DFT results

Calculations on tetragonal Y2PtCu4Ga3 in #115 with r2SCAN yield a NN Cu–Ga separation of 2.36 Å, a NN Pt–Cu separation of 2.51 Å and a NN Y–Cu separation of 3.04 Å.

With r2SCAN, we obtain for the 99Ru Mössbauer spectrum of CaTa2Ru3 in P4/mmm a site-averaged isomer shift δIS (rel. to Ru metal) of -0.07 mm/s.

With r2SCAN, we obtain for tetragonal CaV2Ru3 in #123 a calcium electric field gradient (Vzz) of -2.26 ×10²¹ V/m², an EFG asymmetry parameter η at the Ca site of 0.00, a magnitude of the Ca quadrupole coupling constant of 2.23 MHz, a highest-frequency Ca NQR line of 0.478 MHz, a vanadium electric field gradient (Vzz) of 0.51 ×10²¹ V/m² and an EFG asymmetry parameter η at the V site of 0.00.

With r2SCAN, we obtain for monoclinic ZnPdF4 in #15 a DOS effective mass md* of the conduction band of 11 m_0, an effective DOS Nc (T = 300 K) of 8.8e+20 cm⁻³, a gap to the next-higher conduction band in the same spin channel of 0.00 eV, a valence-band hole effective mass of 21 m_0, a hole DOS mass mdh of 16 m_0 and a VB effective density of states at room temperature of 1.6e+21 cm⁻³.

With r2SCAN, we obtain for orthorhombic NbFeNiRu in #47 an ε2^inter(3 eV) of 24 and an ε2^inter(5 eV) of 9.5.

Calculations on monoclinic IrSb2 in #14 with r2SCAN yield a CBM effective mass of 0.75 m_0.

Calculations on Cs2Rb3AuP2 in P63/mmc with r2SCAN+rVV10 yield an electron effective mass in the ab plane of 0.38 m_0 and an effective electron mass in the c direction of 0.36 m_0.

Calculations on rhombohedral Pa6NpN12 in #148 with HSE06 yield a calculated smallest direct band-gap energy Eg,dir of 2.86 eV.

Calculations on monoclinic Rb4P2S6 in #14 with r2SCAN with spin–orbit coupling yield a spin splitting of the valence band of 0.00 meV, a valence-band spin-splitting coefficient α of 0.00 eV Å, a conduction-band spin splitting of 0.00 meV and a spin-splitting coefficient αCB of 0.00 eV Å.

Calculations on monoclinic NaC6O2Br4 in #14 with r2SCAN+rVV10 yield a NN C–O separation of 1.26 Å, a nearest-neighbour C–C distance of 1.37 Å, a NN C–Br separation of 1.88 Å and a NN Na–O separation of 2.33 Å.

Calculations on CsCoRhCl6 in C2 with r2SCAN+U+rVV10 shifted to the HSE06 gap yield a static refractive index n(0) of 1.83, an optical dielectric constant of 3.35, a refractive index at 589 nm of 1.88, a long-wavelength refractive-index anisotropy of 0.040, a refractive-index anisotropy at 589 nm of 0.053 and an Abbe number Vd of 20.

Calculations on tetragonal MgSe in #87 with r2SCAN+rVV10 yield a volume of 30.6 Å3/atom.